harmonic transition-state theory on optB88-vdW//rev-vdW-DF2 gives the reaction MoCp(CO)2(NO)* → Mo(CO)2(NO)* + (Cp)* on Mo(110) precovered with 9.1 CO per nm² (1.75 nm² cell) (remark: the same calculation in rev-vdW-DF2 missed its lab check on clean surfaces' barriers; an adsorbed state may be short-lived; a lower path may have been missed; only an estimate, as no saddle converged; may be too fast, as any rise to the separated fragments isn't counted) a log10 of the forward rate constant in s⁻¹ at 200 °C of -30.5, a log10 of the forward rate constant in s⁻¹ at 300 °C of -22.2 and a log10 of the forward rate constant in s⁻¹ at 400 °C of -16.3.

harmonic transition-state theory on RPBE//rev-vdW-DF2 predicts that the reaction Rh(cod)(Cp)* → Rh(cyclo[CCH2CH2CHCHCH2CH2CH])(Cp)* + H* on Rh(211) precovered with 7.9 O per nm² (1.78 nm² cell, cod: 1,5-cyclooctadiene) (remark: the surface itself rearranges; the layer rearranges into a higher form than its reference, and a lower one may exist; an adsorbate's ring lies on the surface, and has nearly left its metal; the barrier may be too high, as the path starts above the reactants' lowest state; may be too fast, as any rise to the separated fragments isn't counted; the reactant is unbound in this method, so this means little) has a log10 of the forward rate constant in s⁻¹ at 200 °C of 8.6, a log10 of the forward rate constant in s⁻¹ at 300 °C of 9.4 and a log10 of the forward rate constant in s⁻¹ at 400 °C of 10.1.